Simulation summary

Formula; Symmetry; System; Functional; Remark; Result
adsorbate-free Ta (110) facet; -; "N atom (bonded to 2 C and Si, and to Ta of the surface; one of 2 alike) of intact adsorbed SiMe2(NMe2)2, at a coverage of 0.81/nm²"; r²SCAN+rVV10; at best metastable, as a reacted form is lower; "internuclear distance of the nitrogen-carbon bond 1.50 Å; internuclear distance of the nitrogen-silicon bond 1.81 Å; adsorbate–substrate bond distance d(N–Ta) 2.38 Å; z coordinate relative to the highest non-hydrogen atom of the slab without adsorbate 2.7 Å"
hydroxylated monoclinic ZrO2(-111), with 4.5 bridging OH per nm²; -; "N atom (in C7H10NZr; bonded to 2 C and Zr, and to Zr of the surface) of the adsorbed product of the step O-Zr(C5H5)(NMe2)2* → O-Zr(C5H5)(NMeCH2)* + HNMe2 (earlier: ZrCp(NMe2)3 binds at O-H and loses NMe2 as HNMe2), coverage 0.75 per nm²"; r²SCAN+rVV10; the product may have lower forms; "internuclear distance of the nitrogen-carbon bond 1.46 Å; internuclear distance of the nitrogen-zirconium bond 2.20 Å; adsorbate–substrate bond distance d(N–Zr) 2.29 Å; z coordinate relative to the highest non-hydrogen atom of the slab without adsorbate 1.1 Å"
clean AlN(10-10); -; "N atom (in C4H12N2Sn; bonded to 2 C and Sn) of reacted Sn(NMe2)4 (split into C4H12N2Sn (on Al and N), C2H6N (on Al and N) and C2H6N (on Al)), at a coverage of 0.59/nm²"; r²SCAN+rVV10; other products may be lower; "internuclear distance of the nitrogen-carbon bond 1.44 Å; internuclear distance of the nitrogen-tin bond 2.08 Å; z coordinate relative to the highest non-hydrogen atom of the slab without adsorbate 3.6 Å"
4H-SiC; P63mc; Ti on Si's site next to interstitial N, 4H polytype, charge 0, Cs symmetry; HSE06 at r²SCAN's lattice; -; N-C bond distance at the defect site 1.337 Å
bare β-Ga2O3(010); -; "N atom (in C2H6N; bonded to 2 C, and to 2 Ga of the surface) of the adsorbed product of the step Hf(NMe2)4 → Hf(NMe2)3* + NMe2*, coverage 0.73 per nm²"; r²SCAN+rVV10; "the surface is metastable, as it has a lower form; the product may have lower forms"; "internuclear distance of the nitrogen-carbon bond 1.48 Å; minimum N–Ga bond distance to the substrate 1.99 Å; N-Ga bond length to surface (max) 2.02 Å; z coordinate relative to the highest non-hydrogen atom of the slab without adsorbate 1.3 Å"
silylated SiO2 (α-cristobalite, (101) face) with 2.4 –OSi(CH₃)₃ and 2.4 residual OH per nm²; -; "N atom (in a molecule with no bond to the surface; bonded to 2 C and W; one of 2 alike) of intact adsorbed W(NtBu)2(NMe2)2, at a coverage of 0.61/nm²"; r²SCAN+rVV10; one of several forms of this termination; "internuclear distance of the nitrogen-carbon bond 1.45 Å; internuclear distance of the nitrogen-tungsten bond 1.97 Å; z coordinate relative to the highest non-hydrogen atom of the slab without adsorbate 0.3 Å"